Calculated properties

| Crystal | System | Method | Remark | QCC C_Q for In-115 [MHz] |
|---|---|---|---|---|
| a-InGaZnO4 (cooling rate 270 K/ps) | In atom (bonded to 5 O at 2.02 to 2.32 Å), pristine structure from quench run 6 | HSE06 on r2SCAN geometries | such values missed their lab check, which had only other elements; a learned potential made the glass | 227 |